| Crystal | System | Theory | Remark | Smallest pseudocubic lattice constant [Å] | Middle pseudocubic lattice parameter [Å] | Largest pseudocubic lattice parameter [Å] |
|---|---|---|---|---|---|---|
| Sn-doped orthorhombic Pbcn HfO2 with 6.25% of cation sites doped | epitaxially strained to the (001) plane of the polar phase at +2% biaxial strain, in its own lowest-energy orientation, single Hf30Sn2O64 SQS | r²SCAN+rVV10 | not checked against measurements | 5.116 | 5.340 | 5.519 |
| monoclinic ZrO2, space group P21/c, with Sr on 6.25% and W on 6.25% of cation sites | stress-free, Zr28Sr2W2O64 SQS supercell, one configuration | r²SCAN+rVV10 | not checked against measurements | 5.148 | 5.259 | 5.285 |